{"compound": "thermally activated molybdenum ALD on (110)-oriented Mo with (η5-C5H5)Mo(CO)3H in the first half-cycle and N2H4 in the second", "system": "doses: 10 Pa for 2 s then 100 Pa for 10 s, with 5 s purges", "method": "a mean-field microkinetic model on r2SCAN+rVV10//rev-vdW-DF2 (worse than guessing on published processes)", "remark": "this model missed its lab check; the model has no sink for the precursor's carbon, so any that stays limits growth; saturation is unsure, as dense layers rebuild the surface; no growth of Mo, with solid C favoured; that may be false, as this functional puts deposition too far uphill", "net Mo growth per cycle (300 °C) [atoms/nm²]": 0.00}
{"compound": "thermal ALD of Mo3Si on Si-terminated Mo3Si(110) from MoH2Cp2, then SiH3CH3", "system": "doses: 10 Pa for 2 s then 100 Pa for 10 s, with 5 s purges", "method": "a mean-field microkinetic model on RPBE//rev-vdW-DF2 (worse than guessing on published processes)", "remark": "this model missed its lab check; growth from the precursor alone may be false; the model has no sink for the precursor's carbon, so any that stays limits growth; no growth of Mo3Si, with solid C favoured; that may be false, as this functional puts deposition too far uphill; not yet steady", "net Mo growth per cycle (100 °C) [atoms/nm²]": 0.00, "net Si growth per cycle (100 °C) [atoms/nm²]": 0.070, "net Mo growth per cycle (200 °C) [atoms/nm²]": 0.00, "net Si growth per cycle (200 °C) [atoms/nm²]": 0.00}
{"compound": "thermal ALD of MoSi2 on Si-terminated tetragonal MoSi2(112) using Mo(C6H6)2 and then SiH3Cl", "system": "doses: 10 Pa for 2 s then 100 Pa for 10 s, with 5 s purges", "method": "a mean-field microkinetic model on rev-vdW-DF2 (worse than guessing on published processes)", "remark": "this model missed its lab check; the model has no sink for the precursor's carbon, so any that stays limits growth; some by-products' volatility is assumed; saturation is unsure, as dense layers rebuild the surface; no growth of MoSi2, with solid SiC favoured; that may be false, as this functional puts deposition too far uphill; the lack of growth may be false, as a ligand can't leave in the model", "net Mo growth per cycle (100 °C) [atoms/nm²]": 0.00, "net Si growth per cycle (100 °C) [atoms/nm²]": 0.00, "net Mo growth per cycle (200 °C) [atoms/nm²]": 0.00, "net Si growth per cycle (200 °C) [atoms/nm²]": 0.00}